Simulation summary

gas-phase ligand exchange Rh(Me-amd)(CO)2 + BH3 → RhH(CO)2 + BH2N(C(CH3)(NCH3))(CH3), Me-amd: N,N'-dimethylacetamidinate | transition-state theory with Eckart tunneling on PBE0-D3(BJ)//ωB97X-D3(BJ) (remark: not checked against measurements; in ωB97M-V at 300 °C it's limited by collisions, so only an upper bound; overstated, as the saddle lies below the reactants; the pair may be trapped as a complex) | log₁₀[k∞(100 °C)/(cm³ molec⁻¹ s⁻¹)] -9.2 | log₁₀[k∞(200 °C)/(cm³ molec⁻¹ s⁻¹)] -9.2 | log₁₀[k∞(300 °C)/(cm³ molec⁻¹ s⁻¹)] -9.1 | log₁₀[k∞(400 °C)/(cm³ molec⁻¹ s⁻¹)] -9.1